Calculated properties

| formula | symmetry | functional | VRH shear modulus G [GPa] | Hill-averaged Young's modulus [GPa] | Poisson's ratio (Hill) | polycrystalline longitudinal elastic wave velocity v_l [km s⁻¹] | polycrystalline transverse sound velocity [km s⁻¹] | Debye temperature derived from elastic moduli [K] |
|---|---|---|---|---|---|---|---|---|
| In2B2P3Sb | Cmm2 | PET-OMAD-S (machine-learned potential) | 18.89 | 52.48 | 0.389 | 4.536 | 1.932 | 243.2 |